Calculated properties

| Compound | Functional | Remark | Log10 of the backward rate constant in s⁻¹ (300 °C, per site at unit coverages) |
|---|---|---|---|
| the reaction CO* → C* + O* on Al/Cu-terminated θ-CuAl2(101) | harmonic transition-state theory on RPBE//rev-vdW-DF2 | the surface itself rearranges | -3.2 |
| reaction Mo(CH2CHCH2)(Cp)* → Mo(Cp)* + CH2CHCH2* on Mo(110) | harmonic transition-state theory on RPBE//rev-vdW-DF2 | an adsorbate's ring lies on the surface, and has nearly left its metal | 9.5 |